Calculated properties

Sr2CaPt4Sb3 (space group P-4m2) by r2SCAN meta-GGA -> intensity reflection coefficient at 450 nm 38 %, intensity reflection coefficient at 550 nm 46 %, intensity reflection coefficient at 633 nm 50 %, intensity reflection coefficient at 650 nm 50 %
PdCu4Al5 (space group P4/mmm) by r2SCAN meta-GGA -> intensity reflection coefficient at 450 nm 68 %, intensity reflection coefficient at 550 nm 71 %, intensity reflection coefficient at 633 nm 69 %, intensity reflection coefficient at 650 nm 69 %
SnCa<sub>2</sub>N (space group No. 63) by r2SCAN meta-GGA -> intensity reflection coefficient at 450 nm 38 %, intensity reflection coefficient at 550 nm 49 %, intensity reflection coefficient at 633 nm 51 %, intensity reflection coefficient at 650 nm 51 %
MnAgSe<sub>2</sub> (space group No. 164) by r2SCAN meta-GGA -> intensity reflection coefficient at 450 nm 31 %, intensity reflection coefficient at 550 nm 24 %, intensity reflection coefficient at 633 nm 21 %, intensity reflection coefficient at 650 nm 21 %
Pt<sub>2</sub>SrBa<sub>2</sub> (space group No. 127) by r2SCAN meta-GGA -> intensity reflection coefficient at 450 nm 40 %, intensity reflection coefficient at 550 nm 36 %, intensity reflection coefficient at 633 nm 35 %, intensity reflection coefficient at 650 nm 35 %
ZnSrAs<sub>2</sub> (space group No. 62) by r2SCAN meta-GGA -> intensity reflection coefficient at 450 nm 42 %, intensity reflection coefficient at 550 nm 37 %, intensity reflection coefficient at 633 nm 35 %, intensity reflection coefficient at 650 nm 34 %
RhNi<sub>6</sub>W (space group No. 139) by r2SCAN meta-GGA -> intensity reflection coefficient at 450 nm 63 %, intensity reflection coefficient at 550 nm 65 %, intensity reflection coefficient at 633 nm 66 %, intensity reflection coefficient at 650 nm 67 %
Ga<sub>5</sub>IrCo<sub>4</sub> (space group No. 123) by r2SCAN meta-GGA -> intensity reflection coefficient at 450 nm 43 %, intensity reflection coefficient at 550 nm 48 %, intensity reflection coefficient at 633 nm 48 %, intensity reflection coefficient at 650 nm 49 %